GGA-PBE predicts that InAlO₃ (100) (C2/m) (12.8 Å thick layer) has a surface energy of 0.39 J/m².
GGA-PBEsol predicts that Ti (0001) (P6/mmm) (13.0 Å thick layer) has a surface energy of 2.69 J/m². In the lab, Ti (phase not stated) shows a mean surface energy of 1.7 J/m² (high temperature, printed temperature unit doubtful).